DFT results

- monoclinic PbLi2Rb2O4 (#12): EV93 mean electron mass 0.51 electron masses